Simulation summary

formula  space group  system  method  remark  result
isolated slab with 6 metal-atom layers built from bulk antipolar Pbca Hf0.5Zr0.5O2 in the (100) orientation  -  indexed on a 10.0 × 5.2 × 5.1 Å cell, Hf and Zr in alternate planes, with 2 HCl taken up on each face per 27 Å² cell  one-shot HSE06 on r2SCAN+rVV10 orbitals and geometries  not checked against measurements  surface energy γ (mean of both faces, relative to the crystal and free HCl at 0 K) -0.14 J/m²; E − E_ref (ref.: bulk monoclinic P21/c with isolated HCl at 0 K) 16.6 meV per cation; polymorph energy of the bulk from which the slab was cut, measured from the monoclinic (P21/c) bulk 54.8 meV per cation
gas-phase addition of H2S to WOF4 to form W(OH)(SH)F4  -  -  transition-state theory with Eckart tunneling on ωB97M-V//ωB97X-D3(BJ)  not checked against measurements; may be far slower at low pressure  log10 rate constant (cm3 molecule-1 s-1, 100 °C, high-P limit) -28.5; log10 rate constant (cm3 molecule-1 s-1, 200 °C, high-P limit) -25.4; log10 rate constant (cm3 molecule-1 s-1, 300 °C, high-P limit) -23.2; log10 rate constant (cm3 molecule-1 s-1, 400 °C, high-P limit) -21.7
a single W adatom on Al(111) with Ag in a quarter of its top layer  -  -  r2SCAN+rVV10  this method missed its lab check on metal adatoms; a lower site may have been missed; functionals disagree on its spin; the added element's arrangement is assumed; one such structure, met by chance  E_ads (free-atom reference) after it has entered or rearranged the surface -7.279 eV
wurtzite GaN  P63mc  B on Ga's site next to Ca on Ga's site, charge 0, spin 1/2, about Cs symmetry  DD-PBE0 on HSE06 geometries  -  total spin population on the B atoms 0.00 electrons; total spin population on the Ca atoms 0.00 electrons; total spin population on the Ga atoms -0.01 electrons; total spin population on the N atoms 1.01 electrons
Mg3CdTe4  #215  yttrium substituting for cadmium, an ordered alloy  r2SCAN+rVV10 with HSE06 band edges + a polaron self-interaction correction  this method missed its lab check on levels  zero-phonon energy for hole capture at a centre of charge 0 2.58 eV; E_rel (h⁺ capture at q = 0) 0.18 eV; mean energy of the phonons coupled to hole capture by a centre of charge 0 29 meV; lower limit of the Huang-Rhys parameter for hole capture at q = 0 6.2; classical energy barrier for hole capture by multiphonon emission at charge 0 7.83 eV; 300 K emission peak width (FWHM) for capture of a VBM hole by the 0 charge state 0.24 eV
MoO2I2 on O/Mo(321) at an O precoverage of 10.8 atoms/nm²  -  1.11 nm² cell  optB88-vdW//rev-vdW-DF2  the same calculation in rev-vdW-DF2 missed its lab check on clean surfaces; the layer rearranges into a higher form than its reference, and a lower one may exist; it may split as it lands  adsorbate binding energy (negative = attractive) -3.48 eV; adsorption energy relative to that on the clean surface (positive = destabilized) 3.41 eV
OsAl  #221  -  PBEsol + non-self-consistent spin-orbit coupling on rescaled r2SCAN geometries  not checked against measurements  bulk ballistic G/A along [10-1] (T = 300 K) 1.25 ×10¹⁵ S/m²
Mo2C (molybdenum hemicarbide)  #60  iridium substituting for carbon  optB86b-vdW on r2SCAN geometries  not checked against measurements  Ir impurity formation energy, referenced to bulk Ir and diamond 5.06 eV
zircon (ZrSiO4)  -  phosphorus substituting for silicon, charge 0, spin 1/2, about Cs symmetry, nucleus: Zr with 8 O at 2.19 to 2.33 Å, with the most spin  hybrid DFT (HSE06)  not checked against measurements; this charge is never the stable one  CQ(⁹¹Zr) -55.5 MHz; EFG asymmetry parameter η 0.37
amorphous In-Ga-O with In:Ga = 1:1  -  In atom (with a share of the trapped electrons; neighbours O at 2.15, 2.18, 2.20 and 2.47 Å; nearest metal Ga at 2.70 Å; 2.86 Å from the defect) at interstitial H (charge -1; as a hydroxyl; nearest metals Ga at 2.3 Å, Ga at 2.5 Å, In at 2.6 Å, Ga at 2.6 Å and In at 2.9 Å)  DFT (r2SCAN)  not checked against measurements; a learned potential made the glass; metals trap two of the electrons, and in HSE06 such forms are almost never as stable as charge +1; includes a lasting rearrangement of the glass; without the cell's charged background, about 0.2 eV higher per unit of positive charge; with the core hole its sign may differ  initial-state ΔBE(In 1s) vs. the In mean in the defect-free film 0.43 eV; initial-state chemical shift of the In 1s XPS binding energy from the same atom's defect-free value 0.25 eV
the reaction SiBrN(CH3)2* → SiN(CH3)2* + Br* on Si-terminated HfSi(210) (axes b < c < a)  -  -  optB88-vdW//rev-vdW-DF2  the same calculation in rev-vdW-DF2 missed its lab check  energy barrier for the surface reaction from the adsorbed initial state 0.01 eV
amorphous SiO2 with 4.1 OH per nm²  -  reaction O-Si(NCO)3* + H2O → O-Si(NCO)2(OH)* + HNCO (co-reactant's ligand exchange; following O-H* + Si(NCO)4 → O-Si(NCO)3* + HNCO; the grafted Si is bonded to one O of the surface), 1.45 nm² cell  RPBE//r2SCAN+rVV10  not checked against measurements; one patch of a glass that a learned potential made  adsorption energy E_ads of the reactant (negative = exothermic) -0.15 eV; ΔE_rxn (separated reactants → separated products) -0.44 eV; relative energy of the adsorbed product state before desorption (separated reactants = 0) -0.65 eV; desorption energy E_des of the gaseous product 0.22 eV